PBEsol ΔSCF on r2SCAN+rVV10 geometries run on Mo(110) (clean surface), surface Mo atom (bonded to 10 Mo, and to Cl and Ta of the adsorbate; 0.1 Å above the adsorbate-free surface's top heavy atom; one of 4 alike) beside reacted TaCl5 (split into Cl3Ta (on Mo) and 2 × Cl (on Mo)), adsorbate coverage of 0.89 per nm² (remark: its lab check passed, but had no case like this; other products may be lower) finished: core-level Mo 3d5/2 binding energy (from the Fermi level, calibrated to one measured line) = 227.76 eV, core-level Mo 3d5/2 binding-energy shift (relative to the substrate's own line) = -0.14 eV